DFT results

According to ωB97M(2) with measured sublimation enthalpies, the reaction Mo((CH3)3CN)2(N(CH3)2)2(g) + 9 H2(g) → Mo(s) + 2 N2(g) + 12 CH4(g) (remark: the same calculation in ωB97M-V missed its lab check) has a reaction enthalpy at 298 K of -8.40 eV.
According to ωB97M-V with measured sublimation enthalpies and rev-vdW-DF2's formation energy of the solid, the reaction NiCp(NO)(g) + 1/2 Si2Cl6(g) + 9/2 H2(g) → NiSi(s) + CpH(g) + 3 HCl(g) + NH3(g) + H2O(g) (remark: this method missed its lab check) has a reaction enthalpy at 298 K of -3.42 eV.
At the CCSD(T) with measured sublimation enthalpies level, the reaction of Ru(PF3)5 gas with 15 HCHO gas to form solid ruthenium, 15 CO(g), 5 PH3(g) and 15 HF(g) shows a reaction enthalpy at 298 K of 8.83 eV.
According to CCSD(T) with measured sublimation enthalpies, the reaction Rh(MeCp)(chd)(g) + 9/4 (CH3)3CNH2(g) → Rh(s) + 75/8 C2H4(g) + 9/4 HCN(g) (chd: 1,3-cyclohexadiene) has a reaction enthalpy at 298 K of 8.86 eV.
At the ωB97M(2) with measured sublimation enthalpies and rev-vdW-DF2's formation energy of the solid level, the reaction MoH2Cp2(g) + 5 SiH2Cl2(g) → MoSi2(s) + 3 SiCl2(g) + 5 C2H2(g) + 4 H2(g) + 4 HCl(g) (remark: the same calculation in ωB97M-V missed its lab check) shows a reaction enthalpy at 298 K of 15.55 eV.
According to CCSD(T) with measured sublimation enthalpies and rev-vdW-DF2's formation energy of the solid, the reaction 2 Ni(Me-amd)2(g) + SiH3CH3(g) → Ni2Si(s) + 2 HMe-amd(g) + 2 CH3NCCH2(g) + 2 CH2NH(g) + 3/2 H2(g) + CH3(g) (HMe-amd: N,N'-dimethylacetamidine, Me-amd: N,N'-dimethylacetamidinate) has a reaction enthalpy at 298 K of 3.85 eV.
According to ωB97M-V with measured sublimation enthalpies and rev-vdW-DF2's formation energy of the solid, the reaction Co(acac)3(g) + 2 SiH3Cl(g) → CoSi2(s) + 2 CH3CCH(g) + 3 CH2CO(g) + 3 CO(g) + 11/2 H2(g) + 2 HCl(g) (acac: acetylacetonate) (remark: this method missed its lab check) has a reaction enthalpy at 298 K of 10.65 eV.
At the ωB97M(2) with measured sublimation enthalpies and rev-vdW-DF2's formation energy of the solid level, the reaction 3 Rh(C2H4)2Cp(g) + 4 SiH3N(CH3)2(g) → Rh3Si4(s) + 3 CpH(g) + 4 CH3NCH2(g) + 6 C2H4(g) + 13/2 H2(g) (remark: the same calculation in ωB97M-V missed its lab check) shows a reaction enthalpy at 298 K of 1.43 eV.